formula  case  theory  remark  quadrupole coupling C_Q of ⁷¹Ga [MHz]
amorphous InGaZnO4 of low density (5.24 g/cm³)  Ga atom (bonded to 4 O at 1.83 to 1.91 Å) (the higher in coupling of 2 such), defect-free, quenched sample 7  HSE06 on r²SCAN geometries  such values missed their lab check; a learned potential made the glass  10.7